## trigonal Li3AgLu4Se8 (P-3m1)
DFT-LDA results
average electron effective mass: 0.35 m0